1. SrCo₂(PO₄)₂ (No. 2), 300 K: r²SCAN+U cubic anharmonic force as a percentage of the harmonic force at classical thermal displacements 14, percent of heat-carrying phonon scattering due to four-phonon processes 19, wave-like tunneling share of κL in percent 15
2. RbCuO (No. 139), 300 K: DFT-r2SCAN cubic anharmonic force as a percentage of the harmonic force at classical thermal displacements 25, percent of heat-carrying phonon scattering due to four-phonon processes 10, wave-like tunneling share of κL in percent 9
3. ScSi₄B₁₈C (No. 12), 600 K: DFT-r2SCAN cubic anharmonic force as a percentage of the harmonic force at classical thermal displacements 18, percent of heat-carrying phonon scattering due to four-phonon processes 10, wave-like tunneling share of κL in percent 14
4. CaNiPt₃O₈ (No. 166), 300 K: r²SCAN+U cubic anharmonic force as a percentage of the harmonic force at classical thermal displacements 13, percent of heat-carrying phonon scattering due to four-phonon processes 5, wave-like tunneling share of κL in percent 1
5. Sc₂Se₃ (scandium(III) selenide) (No. 71), 600 K: DFT-r2SCAN cubic anharmonic force as a percentage of the harmonic force at classical thermal displacements 26, percent of heat-carrying phonon scattering due to four-phonon processes 16, wave-like tunneling share of κL in percent 6
6. CrMoF₆ (No. 148), 300 K: r²SCAN+U cubic anharmonic force as a percentage of the harmonic force at classical thermal displacements 18, percent of heat-carrying phonon scattering due to four-phonon processes 8, wave-like tunneling share of κL in percent 3
7. La₃AlCrS₇ (No. 4), 600 K: DFT-r2SCAN cubic anharmonic force as a percentage of the harmonic force at classical thermal displacements 26, percent of heat-carrying phonon scattering due to four-phonon processes 15, wave-like tunneling share of κL in percent 52
8. TaMnFeGe (No. 216), 600 K: DFT-r2SCAN cubic anharmonic force as a percentage of the harmonic force at classical thermal displacements 14, percent of heat-carrying phonon scattering due to four-phonon processes 7, wave-like tunneling share of κL in percent 1
9. YFeO₄ (No. 141), 300 K: r²SCAN+U cubic anharmonic force as a percentage of the harmonic force at classical thermal displacements 18, percent of heat-carrying phonon scattering due to four-phonon processes 13, wave-like tunneling share of κL in percent 6
10. As2Se2S (C2/m), at 300 K: r²SCAN+rVV10 cubic anharmonic force as a percentage of the harmonic force at classical thermal displacements 17, percent of heat-carrying phonon scattering due to four-phonon processes 18, wave-like tunneling share of κL in percent 16
11. Sr₅P₄ (No. 64), 600 K: r²SCAN+rVV10 cubic anharmonic force as a percentage of the harmonic force at classical thermal displacements 27, percent of heat-carrying phonon scattering due to four-phonon processes 9, wave-like tunneling share of κL in percent 21
12. BiNiSbO6 (P42nm), at 600 K: r²SCAN+U cubic anharmonic force as a percentage of the harmonic force at classical thermal displacements 20, percent of heat-carrying phonon scattering due to four-phonon processes 8, wave-like tunneling share of κL in percent 6
13. Sr₆BiAl(BO₃)₆ (No. 148), 300 K: DFT-r2SCAN cubic anharmonic force as a percentage of the harmonic force at classical thermal displacements 13, percent of heat-carrying phonon scattering due to four-phonon processes 9, wave-like tunneling share of κL in percent 25
14. B-tantalum pentoxide (No. 15), 300 K: DFT-r2SCAN cubic anharmonic force as a percentage of the harmonic force at classical thermal displacements 14, percent of heat-carrying phonon scattering due to four-phonon processes 5, wave-like tunneling share of κL in percent 5
15. Ca3Mn2O7 (Cmc21), at 600 K: r²SCAN+U cubic anharmonic force as a percentage of the harmonic force at classical thermal displacements 20, percent of heat-carrying phonon scattering due to four-phonon processes 15, wave-like tunneling share of κL in percent 36
16. La₂GeO₄(CO₃) (No. 2), 600 K: DFT-r2SCAN cubic anharmonic force as a percentage of the harmonic force at classical thermal displacements 19, percent of heat-carrying phonon scattering due to four-phonon processes 23, wave-like tunneling share of κL in percent 38
17. HgZn₂Se₃ (No. 9), 300 K: r²SCAN+rVV10 cubic anharmonic force as a percentage of the harmonic force at classical thermal displacements 23, percent of heat-carrying phonon scattering due to four-phonon processes 24, wave-like tunneling share of κL in percent 10
18. β-gallium(III) selenide, 300 K: DFT-r2SCAN cubic anharmonic force as a percentage of the harmonic force at classical thermal displacements 18, percent of heat-carrying phonon scattering due to four-phonon processes 10, wave-like tunneling share of κL in percent 2
19. CsMnAs (No. 129), 300 K: r²SCAN+rVV10 cubic anharmonic force as a percentage of the harmonic force at classical thermal displacements 22, percent of heat-carrying phonon scattering due to four-phonon processes 10, wave-like tunneling share of κL in percent 1
20. BaSiO₃ (barium metasilicate) (No. 15), 600 K: DFT-r2SCAN cubic anharmonic force as a percentage of the harmonic force at classical thermal displacements 20, percent of heat-carrying phonon scattering due to four-phonon processes 11, wave-like tunneling share of κL in percent 20
21. ordered Ga₀.₇₅Al₀.₂₅N (No. 8), 300 K: DFT-r2SCAN cubic anharmonic force as a percentage of the harmonic force at classical thermal displacements 14, percent of heat-carrying phonon scattering due to four-phonon processes 3, wave-like tunneling share of κL in percent 0.00
22. Ca₃GeO₄Cl₂ (No. 62), 300 K: DFT-r2SCAN cubic anharmonic force as a percentage of the harmonic force at classical thermal displacements 17, percent of heat-carrying phonon scattering due to four-phonon processes 14, wave-like tunneling share of κL in percent 39
23. MgRuIrO₆ (No. 163), 300 K: DFT-r2SCAN cubic anharmonic force as a percentage of the harmonic force at classical thermal displacements 15, percent of heat-carrying phonon scattering due to four-phonon processes 2, wave-like tunneling share of κL in percent 2
24. BaCu₂V₂O₈ (No. 122), 600 K: DFT-r2SCAN cubic anharmonic force as a percentage of the harmonic force at classical thermal displacements 21, percent of heat-carrying phonon scattering due to four-phonon processes 14, wave-like tunneling share of κL in percent 54